First-principles data

Q: What does DFT (LDA) give for Al$_{3}$PAsSb (#20)?
A: The hole conductivity effective mass (directional harmonic mean) is 0.279 m_e.

Q: What does DFT-PBEsol give for L12 PtNi$_{3}$?
A: The net magnetic moment of the simulation cell (spin only) is 19.28 μ_B and the largest local magnetic moment (spin contribution) is 0.709 μ_B.

Task: estimate the HSEsol result for a (001) slab of Cr-Pd compound CrPd$_{4}$ (#87) (7.7 Å film) (remark: not the ground state).
Answer: near-Fermi-level density of states (DOS, window half-width ≈ 0.2 eV) 0.409 states/eV per atom, spin polarization ratio near the Fermi energy 54.66 % and largest local magnetic moment (spin contribution) 3.828 μ_B

Q: What does PET-OMat-S (machine-learned potential) give for the Mg-Co-Ga compound MgCo$_{4}$Ga$_{3}$ (#166)?
A: The ΔE$_{f}$ is -0.23 eV/atom.

Task: estimate the MACE-MPA-0 (machine-learned potential) result for an I$_\text{Te}$ center (2-fold site) in Al$_{5}$Sb$_{3}$Te$_{3}$ (#6) (1 in 9).
Answer: substitution energy -0.37 eV

Q: What does DFT-HSE06 give for a (001) slab of Ba$_{5}$P$_{4}$ (barium phosphide) (#64) (16.7 Å film)?
A: The average nearest-neighbor distance ⟨d$_{NN}$⟩ is 2.982 Å, the slab thickness between the outermost nuclei is 14.99 Å and the shortest nearest-neighbor distance is 2.251 Å.

Q: What does PET-OMat-S (machine-learned potential) give for the Fe-Ir-Ga compound FeIrGa (#189)?
A: The ΔE$_{f}$ is -0.17 eV/atom.

Q: What does PBEsol+DMFT give for a (100) slab of TaMoO$_{4}$ (tantalum molybdenum oxide) (#109) (3.4 Å film)?
A: The long-time d-shell moment in the paramagnet (maximum over sites) is 1.946 μ_B and the largest instantaneous d-electron local moment is 2.438 μ_B.